DFT results

According to PBEsol on HSE06 geometries, a Ti–Lu defect pair (Ti_Hf–Lu_Hf) in monoclinic HfO₂ (space group P2₁/c, no. 14) (charge +1, spin 1, about C1 symmetry, nucleus: O with 3 Hf at 2.03 to 2.16 Å, 4.04 Å from the atom with the most spin) has a ¹⁷O Fermi contact term of -4.74 MHz, an A_dip(¹⁷O) (A∥ = A_iso + 2A_dip) of -6.68 MHz, a ¹⁷O nuclear quadrupole coupling e²Qq/h of -1.37 MHz and a Voronoi spin population of the atom of 0.100 electrons. According to r²SCAN on HSE06 geometries, a F–Nb defect pair (Fᵢ–Nb_Zr) in monoclinic ZrO₂ (charge -2, spin 1, about C1 symmetry, nucleus: O with 2 Zr at 2.01 to 2.03 Å and 1 Nb at 2.10 Å, 2.1 Å from the atom with the most spin) (remark: in a test radical the isotropic part was over 25% off the all-electron value) has a ¹⁷O Fermi contact term of 0.13 MHz and an A_dip(¹⁷O) (A∥ = A_iso + 2A_dip) of 0.98 MHz.